Computed values

RuSi (Pnma), (010) surface / GGA-PBEsol / specific surface energy 2.41 J/m²
AsIrSe (R-3), (01-12) surface plane / r²SCAN+rVV10 / specific surface energy 1.56 J/m²
ThScBi intermetallic (I4/mmm), (001) surface plane / r²SCAN+rVV10 / specific surface energy 1.25 J/m²
MnN70OW4 (P1), (001) surface plane / r²SCAN+rVV10 / specific surface energy 0.12 J/m²